Simulation summary

formula	case	functional	remark	Ru 3d5/2 core-level shift with respect to the substrate line [eV]	Ru 3d5/2 initial-state shift vs. the substrate line [eV]	relaxation contribution to the Ru 3d5/2 chemical shift with respect to the substrate peak [eV]
clean RuAl(110) slab	surface Ru atom (bonded to 6 Al and 4 Ru, and to F of the adsorbate; 0.1 Å above the adsorbate-free surface's top heavy atom) beside reacted SiMe3F (split into C2H6FSi (on Ru) and CH3 (on Ru)), adsorbate coverage of 1.00 per nm²	r2SCAN ΔSCF on r2SCAN+rVV10 geometries	its lab check passed, but had no case like this; other products may be lower	0.06	0.17	-0.11